Computed values

| Formula | Space group | Case | Method | Remark | Result |
|---|---|---|---|---|---|
| tantalum and nitrogen co-doped monoclinic HfO₂ (P21/c) with cation-site and anion-site dopant fractions of 3.12% and 1.56% respectively | - | stress-free, one quasi-random Hf31TaO63N cell | hybrid DFT (HSE06) | - | mean static permittivity (at fixed strain) 17.3; lowest principal static permittivity (at fixed strain) 14.4; middle principal static permittivity (at fixed strain) 18.0; highest principal static permittivity (at fixed strain) 19.5 |
| complexation equilibrium [Ni(H₂O)₆]²⁺ + C₉H₆NO⁻ ⇌ [Ni(C₉H₆NO)(H₂O)₄]⁺ + 2 H₂O in water | - | ligand, in any protonation state: 8-hydroxyquinolinate | LC-ωPBE-D3(BJ)/SMD//B3LYP-D4 with no outer waters | the same calculation in ωB97M-V/SMD missed its lab check; the method's mean absolute error on like measurements is 8.8 log units | log10 of the binding constant at 25 °C 20.4 |
| alpha-aluminum oxide | - | F(O)-F(O) complex, in its lowest form at each charge | DFT (r2SCAN) | not checked against measurements | relaxation volume (charge -2, Fermi level at the valence band top) 14.7 Å³; relaxation volume (charge -2, Fermi level at the conduction band bottom) -1.2 Å³; slope of the formation energy with tensile biaxial strain in the (001) plane (charge -2, Fermi level at the valence band top) -622 meV/%; slope of the formation energy with tensile strain under uniaxial stress along [100] (charge -2, Fermi level at the valence band top, minimum over orientations) -298 meV/%; slope of the formation energy with tensile strain under uniaxial stress along [100] (charge -2, Fermi level at the valence band top, maximum over orientations) -118 meV/% |
| surface reaction SiFCH₃_ads → CH₃_ads + SiF_ads over Ru(0001) | - | - | rev-vdW-DF2 | - | C-Si distance in the transition state (breaking bond) 2.29 Å; magnitude of the transition state's imaginary frequency (rigid slab) 162 cm-1; net Bader charge on the adsorbate in the transition state 0.28 e; zero-point correction to the forward barrier -0.03 eV |
| wurtzite AlN with Mg on 25% of the cation sites and Ti on 25% of the cation sites | - | stress-free, one quasi-random Al24Mg12Ti12N48 cell | r2SCAN+rVV10 | - | density 3.341 g/cm³; effective polar phonon frequency (perpendicular to c) 616 cm-1; effective polar phonon frequency (along c) 530 cm-1 |
| low-density a-InGaZnO₄ (ρ = 4.75 g/cm³) | - | Ga atom (bonded to 4 O; 3.68 Å from the defect) at an O vacancy (charge +2; the missing O was bonded to 3 In; nearest metals In at 2.2 Å, In at 2.3 Å, In at 2.6 Å, Ga at 3.3 Å and Zn at 3.7 Å) | LAK on r2SCAN geometries | such values missed their lab check; a learned potential made the glass; includes a lasting rearrangement of the glass | quadrupole coupling C_Q of ⁷¹Ga 12.7 MHz |
| nickel monosilicide | Pnma, no. 62 | freestanding 0.84 nm thick membrane with (001) surface orientation, made, 12 atomic layers, both faces Si-terminated and cut 0.59 Å above the next Ni layer, with 5.9 H atoms/nm² adsorbed in an ordered layer on the top face | RPBE on rescaled r2SCAN geometries | not checked against measurements | adsorption energy per H atom (against ½ H2, negative if bound, without zero-point energy) -0.40 eV |
| amorphous indium gallium zinc oxide with an atomic ratio of In:Ga:Zn = 5:1:6 | - | O atom (bonded to 1 In and 3 Zn; 3.07 Å from the defect) at interstitial H (charge +1; as a hydroxyl; nearest metals Zn at 2.2 Å, Zn at 2.5 Å, In at 2.6 Å, In at 2.7 Å and Ga at 2.9 Å) | DFT (r2SCAN) | not checked against measurements; a learned potential made the glass; without the cell's charged background, about 0.2 eV higher per unit of positive charge; with the core hole its sign may differ | initial-state O 1s binding-energy shift (relative to its element's mean in the defect-free film) -0.39 eV; initial-state O 1s binding-energy shift (relative to the same atom without the defect) 0.24 eV |
| H-terminated Si(001)-(2×1) except at the reaction site | - | reaction GeH3* + H* → GeH2* + H2(g) (elimination from an adsorbed fragment; the group's H leaves with the other site's H) at the two atoms of one dimer (Ge-GeH3 and Ge-H), 2.36 nm² cell | rev-vdW-DF2//r2SCAN+rVV10 | not checked against measurements; may be too high, as the path was followed without spin | activation barrier 1.78 eV |
| gas-phase reaction Ta(OMe)5 + H2 → TaH(OMe)4 + MeOH | - | - | r2SCAN-D4//PBE0-D3(BJ) | not checked against measurements | reaction enthalpy at 298 K 126.5 kJ/mol |
| bare Mo(110) | - | reaction SiH2(NEt2)2 → C8H21N2Si* + H* (by C-H scission; SiH2(NEt2)2 = bis(diethylamino)silane) at a full inhibitor layer of (dimethylamino)trimethylsilane (bound by SiMe3(NMe2) → SiC5H14N* + ½ H2; 2.0 per nm²), 1.54 nm² cell, gas at 10 Pa | transition-state theory on r2SCAN+rVV10 | not checked against measurements; the inhibitors move aside, over an unknown barrier; with estimated vibrations | log10 of the prefactor of the reaction from the adsorbed state in s⁻¹ (250 °C) 11.7; log10 of the rate constant of the reaction from the adsorbed state in s⁻¹ (250 °C) 2.5 |
| wurtzite AlN | P63mc | Hf on Al's site, charge +1, atom: N with 3 Al at 1.91 Å and 1 Hf at 2.05 Å, 2.0 Å from the defect | r2SCAN ΔSCF | such values missed their lab check | core-level N 1s binding-energy shift (relative to the perfect crystal) 0.76 eV; initial-state part of the N 1s shift (relative to the perfect crystal) 0.96 eV; final-state (screening) part of the N 1s shift (relative to the perfect crystal) -0.20 eV |
| interstitial O₂ in amorphous InGaZnO_x (In:Ga:Zn = 2:3:1) | - | charge -1, as a superoxide ion, with O bonded to Ga at 2.26 Å, and O bonded to Ga at 1.95 Å, Ga at 2.31 Å | DFT (r2SCAN) | a learned potential made the glass | O-O bond length 1.310 Å; highest harmonic wavenumber of the defect's atoms, with the host held 1224 cm-1; mean Bader charge of that O -0.39 e |
| bixbyite indium(III) oxide | Ia3̄, no. 206 | Pdᵢ | r2SCAN with HSE06 band edges | a lower state may be missing; less sure for a partly filled d or f shell; the host's gap may be too narrow | transition level above valence band (+2/+1) 2.01 eV; transition level below conduction band (+2/+1) 0.59 eV; transition level above valence band (+1/0) 2.54 eV; transition level below conduction band (+1/0) 0.07 eV |
| gas-phase reaction e + HfHCl → HfCl + H⁺ + 2e | - | - | PBE0-D3(BJ)//ωB97X-D3(BJ) | not checked against measurements | thermochemical threshold energy at 0 K 16.50 eV |
| iridium | Fm3̄m, no. 225 | freestanding 0.68 nm thick membrane with (110) surface orientation, made, 5 atomic layers, with 9.5 Cl atoms/nm² adsorbed in an ordered layer on the top face, 300 K, current along [1-10] | PBEsol + non-self-consistent spin-orbit coupling on rescaled r2SCAN geometries | not checked against measurements; functionals differ widely on its moments; the adsorbed atoms are so close that they probably repel and overlap | ballistic conductance per width 12.2 G₀/nm; ballistic conductance per cross-sectional area 1.39 ×10¹⁵ S/m²; ratio to the bulk's ballistic conductance per area 0.718; ratio to the bulk's conductivity (at the same constant relaxation time) 0.438; ratio to the clean film's ballistic conductance (along the same crystal direction) 1.03 |